{"formula": "SiGe", "sg": "I212121", "xc": "DFT (PBEsol)", "remark": "doubtful", "static dielectric constant κ": 15.6}
{"formula": "NbPt₂S₂Te₄", "sg": "P3m1", "case": "+2% biaxial strain in the (0001) plane, other dimensions held", "xc": "r2SCAN meta-GGA", "calculated bandgap energy [eV]": 0.00}
{"formula": "ZrWC2", "sg": "P-6m2", "case": "+1% biaxial strain in the (0001) plane", "xc": "DFT (PBEsol)", "volume [Å^3/atom]": 11.7}
{"formula": "manganese", "sg": "Fm3̄m", "case": "started as Fmmm", "xc": "rSCAN", "density of states at the Fermi level [states/eV per atom]": 1.340, "⟨vF⟩ [10⁵ m/s]": 4.332, "total energy with respect to the face-centered cubic phase [meV/atom]": 0.00}
{"formula": "La2MnSbO7", "sg": "Imma", "xc": "r2SCAN meta-GGA", "magnetic moment [Bohr magnetons per atom]": 0.36}
{"formula": "LuGa₂AlO₆", "sg": "Cm", "xc": "LAK", "remark": "doubtful", "directional harmonic mean hole mass ⟨1/mh*⟩⁻¹ [m₀]": 2.946}
{"formula": "GeSi₄C₅", "sg": "I4̄m2", "xc": "PET-MAD-S 1.6 (machine-learned potential)", "single-crystal elastic constant C44 [GPa]": 224.7, "Poisson's ratio (Hill)": 0.169, "calculated Vickers hardness (empirical relation) [GPa]": 25.83, "polycrystalline longitudinal sound velocity [km/s]": 10.60, "isotropic aggregate VS [km/s]": 6.693, "Debye temperature from elastic constants [K]": 996.5}
{"formula": "MgCu2S2Se", "sg": "P3m1", "xc": "SevenNet-0 (machine-learned potential)", "arithmetic mean of the Voigt and Reuss shear moduli [GPa]": 12.50, "VRH-averaged elastic modulus E [GPa]": 35.15, "single-crystal elastic constant C11 [GPa]": 86.11, "single-crystal elastic constant C12 [GPa]": 53.24, "single-crystal elastic constant C13 [GPa]": 48.97, "single-crystal elastic constant C33 [GPa]": 88.73}
{"formula": "15R-silicon carbide", "xc": "mBJ", "electron effective mass m* [m₀]": 0.38, "experiment": "electron mass 1 m_e (15R)"}
{"formula": "W₂Mo₂GeSi₇", "sg": "P4mm", "xc": "PET-MAD-S 1.6 (machine-learned potential)", "formation enthalpy [eV atom⁻¹]": -0.33}
{"formula": "La₂RuAlO₆", "sg": "I4/m", "case": "+2.4% uniaxial strain along [001]", "xc": "MACE-MPA-0 (machine-learned potential)", "E_strain [meV/atom]": 4.182, "applied uniaxial stress (σ > 0 for tension) [GPa]": 4.572}
{"formula": "GaSe", "sg": "I4/mcm", "case": "+2.4% uniaxial strain along [110], other dimensions held", "xc": "r2SCAN meta-GGA", "average nearest-neighbor distance ⟨dNN⟩ [Å]": 2.606, "shortest Ga–X distance (X in the first shell) [Å]": 2.428, "longest Ga–X distance (X = first-shell neighbor) [Å]": 3.350}